{"formula": "cleavage of the Ge–Ge bond in the Ge cluster model Ge(GeH3)(OH)2-GeH3 by aqueous OH⁻", "case": "associative path, 1 extra explicit water, 1 M etchant", "xc": "LC-ωPBE-D3(BJ)/SMD//B3LYP-D4", "remark": "this method missed its lab check; the change with temperature is unreliable; with so few waters the barrier may be far off; ωB97M-V's barriers for Ge and SiGe are far above those from measured etch rates", "decadic logarithm of the Eyring–Polanyi rate per bond in s⁻¹ at 80 °C with etchant at 1 mol dm⁻³": 3.1}
{"formula": "Ge–Si bond oxidation by aqueous HO2⁻ in the Ge(OSiH3)3-SiH3 cluster model of native-oxide-covered SiGe", "case": "1 M etchant, +3 explicit H2O, multi-step oxidation", "xc": "ωB97M-V/C-PCM//B3LYP-D4", "remark": "this method missed its lab check; the change with temperature is unreliable; another path, with a much lower barrier, may be taken instead; ωB97M-V's barriers for Ge and SiGe are far above those from measured etch rates", "decadic logarithm of the Eyring–Polanyi rate per bond in s⁻¹ at 80 °C with etchant at 1 mol dm⁻³": 3.6}
{"formula": "scission of the Hf–O linkage in Hf(OH)3–OTi(OH)3 (cluster representing doped or mixed HfO2) by H2O2 in water, with no O–O cleavage of the etchant", "case": "microsolvated by 3 extra waters, 1 mol/L etchant, metal binds the entering ligand first", "xc": "ωB97M-V/C-PCM//B3LYP-D4", "remark": "this method missed its lab check; the change with temperature is unreliable; the metal has fewer neighbors than in many solids, so may react far more easily than its film; the metal may hold too few waters; ωB97M-V's barriers on metals are below measured ones; forms with a further bridge, which can be much lower, were left out", "decadic logarithm of the Eyring–Polanyi rate per bond in s⁻¹ at 80 °C with etchant at 1 mol dm⁻³": 2.6}
{"formula": "Hf-O bond scission in Hf(OSiH3)2(OH)-OSiH3 (Hf silicate cluster model) by H2O2 in water without O-O bond cleavage", "case": "microsolvated by 3 extra waters, 1 mol/L etchant, metal binds the entering ligand first", "xc": "r²SCAN-D4/SMD//B3LYP-D4", "remark": "this method missed its lab check; the change with temperature is unreliable; the metal has fewer neighbors than in many solids, so may react far more easily than its film; the metal may hold too few waters; ωB97M-V's barriers on metals are below measured ones; forms with a further bridge, which can be much lower, were left out", "decadic logarithm of the Eyring–Polanyi rate per bond in s⁻¹ at 80 °C with etchant at 1 mol dm⁻³": 5.4}
{"formula": "the aqueous cleavage of the Ti-O bond of Ti(OH)2F-OTi(OH)3 (a cluster model of TiO2) by acid hydrolysis with H3O⁺", "case": "3 further explicit waters, etchant at 1 mol/L, hydrolysis", "xc": "ωB97M-V/C-PCM//B3LYP-D4", "remark": "this method missed its lab check; the change with temperature is unreliable; the metal has fewer neighbors than in many solids, so may react far more easily than its film; the metal may hold too few waters; ωB97M-V's barriers on metals are below measured ones; forms with a further bridge, which can be much lower, were left out", "decadic logarithm of the Eyring–Polanyi rate per bond in s⁻¹ at 80 °C with etchant at 1 mol dm⁻³": 4.2}